Simulation summary

Q: What does r²SCAN give for barium lanthanum fluoride (BaLa2F8) (P4/mmm, no. 123)?
A: The mean Bader effective charge Q_B of Ba is 1.75 e, the mean Bader effective charge Q_B of La is 2.38 e and the mean Bader effective charge Q_B of F is -0.81 e.

Q: What does r²SCAN give for manganese gallium nitride (Pm-3m, no. 221)?
A: The average volume of manganese atoms by Bader partitioning is 11.6 Å3, the average volume of gallium atoms by Bader partitioning is 18.9 Å3 and the average volume of nitrogen atoms by Bader partitioning is 9.9 Å3.

Q: What does r²SCAN give for MoCo intermetallic (R-3m, no. 166)?
A: The net magnetic moment μ is 0.57 μ_B/atom.

Task: estimate the r2SCAN+rVV10 result for barium chromium telluride (BaCrTe3) (Pbcm, no. 57).
Answer: volume 30.7 Å³ per atom

Task: estimate the r2SCAN+U result for zinc indium chromium oxide (ZnIn2CrO6) (P1, no. 1).
Answer: stiffness coefficient c11 304 GPa, stiffness coefficient c12 149 GPa, stiffness coefficient c13 92.4 GPa, stiffness coefficient c22 276 GPa, stiffness coefficient c23 85.0 GPa and stiffness coefficient c33 193 GPa

Q: What does r2SCAN+rVV10 give for BaAg2SiSe2S2 (C2, no. 5)?
A: The stiffness coefficient c11 is 59.9 GPa, the stiffness coefficient c12 is 38.1 GPa, the stiffness coefficient c13 is 24.3 GPa, the stiffness coefficient c22 is 103 GPa, the stiffness coefficient c23 is 46.1 GPa and the stiffness coefficient c33 is 62.5 GPa.

Q: What does r2SCAN+U give for AlVSbO6 (P42nm)?
A: The net magnetic moment μ is 0.00 μ_B/atom.

Task: estimate the HSE result for C2HCuN4O2 (P212121, no. 19).
Answer: theoretical band gap E_g 1.92 eV